DFT results

- self-trapped holes (a peroxide at charge +2) in amorphous In2O3, mean over sites at the top of the valence band: HSE06 hybrid DFT (remark: a learned potential made the glass; not checked against measurements, and a related check on crystals missed) trap depth E<sub>c</sub> − E<sub>t</sub> (0/+2) 1.02 eV, trap level E<sub>t</sub> − E<sub>v</sub> (0/+2) 0.97 eV
- interstitial H in amorphous In-Zn oxide (In:Zn = 1:1), mean over samples: HISS (remark: a learned potential made the glass; not checked against measurements) E<sub>CBM</sub> − ε(+1/-1) for the lowest-energy site at each q (hydride only at q = -1) -0.78 eV
- low-density a-InGaZnO<sub>4</sub> (5.24 g/cm³) with interstitial H, S8 (168-atom structural model): r2SCAN meta-GGA (remark: a learned potential made the glass; not checked against measurements; the RPA puts such levels lower in energy) E<sub>CBM</sub> − ε(+1/-1) for the lowest-energy site at each q (hydride only at q = -1) -0.98 eV, (+1/-1) charge transition level below the conduction band minimum, between the most stable site of each charge state -0.75 eV
- H_O (one H on an O site) in amorphous In-Ga-Zn oxide with In:Ga:Zn = 3:1:2, site-averaged value: r2SCAN meta-GGA (remark: a learned potential made the glass; not checked against measurements; the RPA puts such levels lower in energy; leaves out sites that trap nothing, so probably too deep for the whole film; some of its traps are shallow in r2SCAN, and may ionise in a larger cell) trap depth E<sub>c</sub> − E<sub>t</sub> (-1/+1) -1.15 eV, +1/-1 defect level depth below the conduction band edge (positive = below E<sub>C</sub>), after any hop to a lower-energy site in each charge state -1.32 eV
- N on O's site in amorphous In-Ga-Zn oxide (In:Ga:Zn = 1:1:2), at an O site originally bonded to Ga at 1.86 Å, Ga at 1.88 Å, Zn at 1.99 Å: HSE06 hybrid DFT (remark: a learned potential made the glass; not checked against measurements, and a related check on crystals missed; a single hole may be bound too weakly; one site in one model) trap depth E<sub>c</sub> − E<sub>t</sub> (-1/0) 0.79 eV, trap level E<sub>t</sub> − E<sub>v</sub> (-1/0) 1.64 eV
- isolated Co adatom on an unsupported hBN monolayer: dielectric-dependent range-separated hybrid r²SCAN (remark: the conduction band edge is a weakly bound state; such values missed their lab check) trap depth E<sub>c</sub> − E<sub>t</sub> (0/+1) 4.66 eV, trap depth E<sub>c</sub> − E<sub>t</sub> (-1/0) 1.43 eV
- oxygen vacancy in amorphous In–Zn–O (In:Zn = 1:3), S4 (153-atom structural model): DD-PBE0 (remark: a learned potential made the glass; not checked against measurements) (+2/0) charge transition level below the conduction band minimum, between the most stable site of each charge state 0.06 eV
- F on O's site in amorphous In-Ga-Zn oxide (In:Ga:Zn = 1:3:6), at an O site originally bonded to Ga at 1.85 Å, Zn at 1.96 Å, Zn at 2.05 Å, In at 2.63 Å: HISS (remark: a learned potential made the glass; not checked against measurements; one site in one model) trap depth E<sub>c</sub> − E<sub>t</sub> (-1/+1) -0.19 eV
- interstitial O in amorphous Ga-Zn oxide (Ga:Zn = 5:1), at a site where it rests at charge 0 as a peroxide ion, with O bonded to Zn at 2.05 Å, Ga at 2.11 Å, Ga at 2.34 Å, and O bonded to Ga at 1.83 Å: HISS (remark: a learned potential made the glass; not checked against measurements, and a related check on crystals missed; one site in one model) trap depth E<sub>c</sub> − E<sub>t</sub> (-2/0) 2.03 eV, trap level E<sub>t</sub> − E<sub>v</sub> (-2/0) 2.42 eV
- interstitial O in amorphous In-Ga-Zn oxide (In:Ga:Zn = 2:1:2), mean over sites: r2SCAN meta-GGA (remark: a learned potential made the glass; not checked against measurements, and a related check on crystals missed; the RPA puts such levels lower in energy) trap depth E<sub>c</sub> − E<sub>t</sub> (-2/0) 0.60 eV
- N_O in amorphous In-Ga-Zn-O (In:Ga:Zn = 5:1:6), originally fourfold-coordinated O site, 2.02 Å to Zn, 2.14 Å to In, 2.24 Å to Zn, 2.36 Å to In: HISS (remark: a learned potential made the glass; not checked against measurements, and a related check on crystals missed; one site in one model) trap depth E<sub>c</sub> − E<sub>t</sub> (-1/+1) 0.68 eV, trap level E<sub>t</sub> − E<sub>v</sub> (-1/+1) 2.44 eV
- N-doped amorphous Ga-Zn-O (one N_O, Ga:Zn = 1:2), O site, original bond lengths 1.85 Å (Ga) and 1.97, 2.02, 2.12 Å (Zn): r2SCAN meta-GGA (remark: a learned potential made the glass; not checked against measurements, and a related check on crystals missed; a single hole may be bound too weakly; one site in one model) trap depth E<sub>c</sub> − E<sub>t</sub> (0/+1) 1.45 eV, trap depth E<sub>c</sub> − E<sub>t</sub> (-1/0) 0.35 eV, trap level E<sub>t</sub> − E<sub>v</sub> (0/+1) 0.09 eV, trap level E<sub>t</sub> − E<sub>v</sub> (-1/0) 1.19 eV
- F_O in amorphous In-Ga-Zn-O (In:Ga:Zn = 3:1:1), site-averaged value: HSE06 (relaxed in HSE06) (remark: a learned potential made the glass; not checked against measurements; some sites trap no further electrons; some of its traps are shallow in r2SCAN, and may ionise in a larger cell) trap depth E<sub>c</sub> − E<sub>t</sub> (-1/+1) -1.02 eV
- oxygen vacancy in amorphous In–Zn–O (In:Zn = 2:1), S3 (168-atom structural model): r2SCAN meta-GGA (remark: a learned potential made the glass; not checked against measurements; the RPA puts such levels lower in energy; corrected for the glass's own relaxation; the neutral vacancy may ionise in a larger cell) (+2/0) charge transition level below the conduction band minimum, between the most stable site of each charge state -0.51 eV
- F-doped amorphous In-Ga-O (one F_O, In:Ga = 1:5), site: O, original bonds: O–Ga 1.82 Å, O–Ga 1.85 Å, O–In 2.13 Å: DD-PBE0 (remark: a learned potential made the glass; not checked against measurements; one site in one model; includes a lasting rearrangement of the glass) trap depth E<sub>c</sub> − E<sub>t</sub> (-1/+1) 0.06 eV
- N_O in amorphous In-Ga-Zn-O (In:Ga:Zn = 1:1:4), O site originally coordinated by Ga (1.82 Å) and two Zn (1.90 and 1.94 Å): HISS (remark: a learned potential made the glass; not checked against measurements, and a related check on crystals missed; one site in one model) trap depth E<sub>c</sub> − E<sub>t</sub> (-1/+1) 1.02 eV, trap level E<sub>t</sub> − E<sub>v</sub> (-1/+1) 2.25 eV